[CCSD(T)//ωB97X-D3(BJ)] gas-phase dissociation SiMe2(iBu) → SiMe2 + iBu (remark: not checked against measurements): bond dissociation energy at 0 K = 2.56 eV